Simulation summary

Task: estimate the HSE06 on r2SCAN geometries result for an In atom (neighbours O at 2.08, 2.14, 2.15, 2.22, 2.24 and 2.30 Å; nearest metal Zn at 2.92 Å; 4.73 Å from the defect) at an O vacancy (charge +1; the missing O was bonded to 1 Ga and 2 Zn; nearest metals Ga at 1.8 Å, Zn at 2.1 Å, Zn at 2.1 Å, Zn at 3.2 Å and Zn at 3.5 Å) in InGaZnO<sub>4</sub> (amorphous, quench rate = 3 K/ps) (remark: not checked against measurements; a learned potential made the glass; this method's Ga and In couplings were 30 to 70% too small in two measured radicals; the isotropic part lacks core polarization; this form is never the stable one in HSE06).
Answer: isotropic hyperfine parameter a for In-115 83.7 MHz, ¹¹⁵In hyperfine coupling tensor principal component (smallest in magnitude) 82.6 MHz, intermediate-magnitude principal value of the ¹¹⁵In hyperfine tensor 83.1 MHz and largest-magnitude eigenvalue of the In-115 hyperfine matrix 85.3 MHz